C28H28CoN2O6 (space group P-1)
functional: r2SCAN+rVV10 shifted to the HSE06 gap
refractive index at long wavelengths: 1.81
electronic permittivity: 3.28
refractive index at 589 nm: 1.88
birefringence at long wavelengths: 0.420
birefringence at 589 nm: 0.501
Abbe number: 15

Sr4Zr3O10 (space group Pbca)
functional: r2SCAN shifted to the HSE06 gap
refractive index at long wavelengths: 1.95
electronic permittivity: 3.79
refractive index at 589 nm: 1.98
birefringence at long wavelengths: 0.016
birefringence at 589 nm: 0.017
Abbe number: 38

YSeF (space group P-6m2)
functional: r2SCAN shifted to the HSE06 gap
refractive index at long wavelengths: 2.40
electronic permittivity: 5.75
refractive index at 589 nm: 2.56
birefringence at long wavelengths: 0.085
birefringence at 589 nm: 0.053
onset of direct absorption at 1 per μm: 2.35 eV

Sr5Si2N6 (space group C2/c)
functional: r2SCAN shifted to the HSE06 gap
refractive index at long wavelengths: 2.18
electronic permittivity: 4.73
refractive index at 589 nm: 2.28
birefringence at long wavelengths: 0.049
birefringence at 589 nm: 0.067
onset of direct absorption at 1 per μm: 3.30 eV

LaCeCu2O2Se2 (space group P4mm)
functional: r2SCAN shifted to the HSE06 gap
refractive index at long wavelengths: 2.41
electronic permittivity: 5.81
refractive index at 589 nm: 2.51
birefringence at long wavelengths: 0.081
birefringence at 589 nm: 0.098
onset of direct absorption at 1 per μm: 2.97 eV

RbK3Cd2Sn2 (space group Pm)
functional: r2SCAN shifted to the HSE06 gap
refractive index at long wavelengths: 3.37
electronic permittivity: 11.3
refractive index at 589 nm: 4.15
birefringence at long wavelengths: 0.811
birefringence at 589 nm: 2.569
onset of direct absorption at 1 per μm: 0.68 eV

CuAl6(PO4)4(OH)8·4H2O (space group P-1)
functional: r2SCAN shifted to the HSE06 gap
refractive index at long wavelengths: 1.58
electronic permittivity: 2.50
refractive index at 589 nm: 1.59
birefringence at long wavelengths: 0.041
birefringence at 589 nm: 0.044
Abbe number: 88
experiment: refractive index = 1.62 (turquoise, at 589 nm, single value), size of the birefringence = 0.04 (turquoise, natural gem mineral)

Cs3MgF5 (space group I4/mcm)
functional: r2SCAN shifted to the HSE06 gap
refractive index at long wavelengths: 1.48
electronic permittivity: 2.20
refractive index at 589 nm: 1.49
birefringence at long wavelengths: 0.001
birefringence at 589 nm: 0.001
Abbe number: 82